First-principles data

| formula | symmetry | theory | remark | average band velocity magnitude at EF [10⁵ m/s] |
|---|---|---|---|---|
| InLiTiZr | P4mm | LDA | doubtful | 2.190 |